First-principles data

Formula  Symmetry  System  Theory  Result
TiNbVW  F-43m  (001) in-plane biaxial strain of +1.5%, no out-of-plane cell relaxation  optB88-vdW  near-Fermi-level density of states (DOS, window half-width ≈ 0.2 eV) 1.766 states/eV per atom; mean Fermi velocity ⟨vF⟩ 3.636 10⁵ m/s; E_strained − E_unstrained 9.865 meV per atom; average of the two in-plane principal stresses (tension taken as positive) 5.731 GPa
CaRu2GeAs  I4mm  on the lattice of SrRu2GeAs  r²SCAN  near-Fermi-level density of states (DOS, window half-width ≈ 0.2 eV) 0.526 states/eV per atom; ħω_p (directional average) 3.746 eV; intraband plasma energy for polarisation parallel to the basal plane 3.512 eV; intraband plasma energy for polarisation parallel to the c axis 4.175 eV; direction-averaged resistivity scaling figure of merit (ρ0λ) 16.35 10⁻¹⁶ Ω m²; basal-plane ρλ 18.26 10⁻¹⁶ Ω m²